{"formula": "Ca2SCl2", "sg": "R-3m", "case": "sheet, 2 layers", "xc": "DFT-LDA", "ionization energy [eV]": 7.38}
{"formula": "Sb2Te3", "sg": "P-3m1, no. 164", "case": "nanosheet, layer count 2", "xc": "DFT-LDA", "ionization energy [eV]": 5.06}
{"formula": "MnCo3Ga4", "sg": "P4/mmm, no. 123", "case": "(110) surface plane, t_film = 7.9 Å", "xc": "r2SCAN meta-GGA", "mean density of states in a window of roughly ±0.2 eV centred on E_F [states/eV per atom]": 0.463, "spin polarization around the Fermi energy [%]": -18.00, "maximum atom-resolved spin moment [μB]": 3.999}
{"formula": "MgZrRhZn", "sg": "F-43m", "case": "neutral Rh-on-Zr antisite, 32-atom cell, from the pure elements", "xc": "GGA-PBEsol", "ΔE_f [eV]": 0.65}
{"formula": "HfNb2CN2", "sg": "I4mm, no. 107", "xc": "HISS", "calculated E_gap [eV]": 0.00}
{"formula": "AgGaSSe", "sg": "I2_12_12_1, no. 24", "xc": "r2SCAN meta-GGA", "cell parameter a [Å]": 5.766, "unit-cell edge length b [Å]": 5.987, "unit-cell parameter c [Å]": 10.70}
{"formula": "inverse perovskite Rb3AuO", "case": "neutral O vacancy, cell size N_atoms = 40", "xc": "r2SCAN+D3(BJ)", "total spin magnetic moment of the cell [μB]": 0.094, "maximum atom-resolved spin moment [μB]": 0.003}
{"formula": "LaNiRuGe2", "sg": "I-4m2", "xc": "vdW-DF2", "mean density of states in a window of roughly ±0.4 eV centred on E_F [states/eV per atom]": 0.676}
{"formula": "AgAlSe2", "sg": "P4_2/m, no. 84", "case": "(101) surface plane, t_film = 17.2 Å", "xc": "LAK", "electron affinity [eV]": 3.20}
{"formula": "Ta4W3Mo4", "sg": "C2/m, no. 12", "case": "(110) surface plane, t_film = 8.9 Å", "xc": "r2SCAN meta-GGA", "vacuum work function [eV]": 4.51}
{"formula": "LiCdI3", "sg": "C2/m", "xc": "PET-MAD-S 1.6+D3(BJ) (machine-learned potential)", "frequency of the lowest Γ-point optical mode (negative values denote imaginary frequencies) [cm-1]": 21.91}
{"formula": "Sr4IrO6", "sg": "R-3c, no. 167", "xc": "HSE06 hybrid DFT", "calculated maximum gap around the Fermi energy [eV]": 2.336, "calculated HOMO-LUMO gap [eV]": 1.102, "maximum atom-resolved spin moment [μB]": 0.695}
{"formula": "ZnGeO3", "sg": "Ibam, no. 72", "xc": "rigid-ion Morse (force field)", "remark": "doubtful: it relaxed to a cell whose proportions differ from the given one's by over 8%", "mean atomic volume [Å3/atom]": 13.9}
{"formula": "MgY2Ag", "case": "(110) slab, ~10 Å thick", "xc": "r2SCAN meta-GGA", "vacuum work function [eV]": 3.66}
{"formula": "CsVCl6", "sg": "C2/m, no. 12", "case": "(010) surface plane, t_film = 17.2 Å", "xc": "PET-OMAD-S (machine-learned potential)", "E_surf [J/m²]": 0.04}
{"formula": "Ba6SSe3Te2", "sg": "C2/m, no. 12", "case": "neutral Ba vacancy (next to 2 S, 3 Se and 1 Te), cell size N_atoms = 36", "xc": "r2SCAN meta-GGA", "remark": "doubtful: the moment doesn't fit the electron count, so bands are partly filled on this k-mesh", "total spin magnetic moment of the cell [μB]": 1.109, "maximum atom-resolved spin moment [μB]": 0.348}